Calculated properties

| Compound | Symmetry | Case | Theory | Remark | Result | experiment |
|---|---|---|---|---|---|---|
| C15 CaAl₂ | - | (210) face | DFT (r2SCAN) | - | surface energy 1.08 J/m2 | - |
| TlCuHfSe3 | Pnma | - | r²SCAN+rVV10 | - | density 7.83 g/cm³; energy above competing phases 9 meV/atom; cohesive energy 4.53 eV/atom | - |
| Sr₂FeCrAsO₃ | P4/nmm | neutral v(O) defect, O-rich conditions | DFT (r2SCAN) | - | defect formation energy 5.12 eV | - |
| HfZrAg2Ga2 | P-6m2 | (11-20) surface | DFT (r2SCAN) | - | adsorption energy of whole NH3 in r2SCAN -1.27 eV | - |
| L12 TaCo3 | Pm-3m | no spin | DFT (r2SCAN) | - | density 12.73 g/cm³; cohesive energy 5.59 eV/atom; states at Fermi level 0.624 per eV per atom | TaCo3 (α, Cu3Au type, Pm-3m): density = 12.25 g/cm³ (X-ray density, metastable phase, X-ray diffraction) |
| V₅SiC₂ | I4/mcm | isolated Pt solute atom | DFT (r2SCAN) | - | heat of solution of Pt 0.14 eV; heat of solution of Pt at saturation 1.26 eV; change of volume by one atom of Pt 5.6 Å³ | - |
| ordered PtSe₀.₅S₀.₅ | P4̄m2 | - | the study of doping limits (r²SCAN+rVV10, against HSE06's band edges) | - | n-type doping limit below the conduction-band bottom -0.22 eV; p-type doping limit above the valence-band top -0.50 eV | - |
| ErAgTe₂ | P4̄2₁m | neutral v(Te) defect, Te-rich conditions | r²SCAN+rVV10 | - | defect formation energy 2.99 eV | - |
| Hf₃Al₃C₅ | P6₃/mmc | Agᵢ defect | DFT (r2SCAN) | with a doubt in its output | binding energy of one added Ag atom -6.83 eV | - |
| La₇Ru₃ | Pnma | (121) face | r²SCAN+rVV10 | - | surface energy 0.93 J/m2 | - |
| orthorhombic aluminium molybdate | - | - | DFT (r2SCAN) | - | energy of formation -2.46 eV/atom | - |
| Mg4NiRh | P6222 | - | r²SCAN+rVV10 | - | volume 17.3 Å³/atom | - |
| MnP-type NiSi | Pnma | interstitial H | DFT (r2SCAN) | - | binding energy of one added H atom -1.03 eV; volume that one added H atom takes up 3.3 Å³; change of the cell's net moment with one H atom added 0.00 μB | - |
| Pr5Si4 | P41212 | (112) surface | DFT (r2SCAN) | - | surface energy 1.07 J/m2 | - |
| Na₂Sr₆Ni | Fm3̄m | - | r²SCAN+rVV10 | - | bulk modulus 13 GPa | - |
| MoPd₇ | C2/m | - | RPBE | - | adsorption energy of H by RPBE -0.38 eV; adsorption energy of CO by RPBE -1.50 eV; adsorption energy of H less that of CO by RPBE 1.12 eV | - |
| Cd₁₆Be₇SnO₂₄ | Pm | spin-restricted | r²SCANh | - | volume 12.5 Å³/atom | - |
| CsCd(NO3)Cl2 | P63/mmc | (11-20) surface | band alignment in G0W0 (on r²SCAN's bands) | - | ionisation energy by G0W0 9.32 eV; electron affinity by G0W0 1.94 eV | - |
| Sc₂FeIr₅B₂ | P4/mbm | (210) face | DFT (r2SCAN) | - | surface energy 2.61 J/m2 | - |
| ZrNiGe₂ | P4/nmm | - | DFT (r2SCAN) | the magnetic order is undecided | net moment 0.15 μB/atom | - |
| Ba₃Sn₂O₇ | I4/mmm | - | hybrid DFT (HSE06) | - | calculated least direct gap 3.95 eV; density 6.86 g/cm³; energy above competing phases -1 meV/atom | - |
| VSe₂I₂ | C2/m | - | hybrid DFT (HSE06) | - | calculated least direct gap 1.89 eV | - |
| Ba7CdGa32O56 | C2 | - | hybrid DFT (HSE06) | - | calculated band gap with spin-orbit coupling 3.92 eV | - |
| MoNi₂Rh | Pmm2 | Fᵢ defect | DFT (r2SCAN) | - | binding energy of one added F atom -0.38 eV; volume that one added F atom takes up 11.4 Å³; change of the cell's net moment with one F atom added 1.3 μB | - |